Calculated properties

We ran DFT-PBEsol on Nb$_3$WMo$_2$ [Cmmm] and found that its Θ$_D$ (elastic) is 367.8 K.

When Rb$_2$NaIrCl$_6$ [P$\bar{3}$m1] is calculated with DFT-PBEsol, the Θ$_D$ (elastic) is 146.3 K.

We ran hybrid DFT (HSE06) on Mg$_3$Lu$_2$ScN$_3$O$_3$ [C2/m] and found that its Θ$_D$ (elastic) is 653.1 K.

We ran SevenNet-0 (machine-learned potential) on Ge$_3$Se$_2$O$_4$ [P1] and found that its Θ$_D$ (elastic) is 245.8 K.